First-principles data

K₂TaVO₆ [Fm-3m, No. 225] was studied in DFT (PBEsol), where its heat of formation equals -2.45 eV per atom.
Within DFT (PBE), CdIn [P-6m2, No. 187] is found to have a heat of formation of 0.04 eV per atom.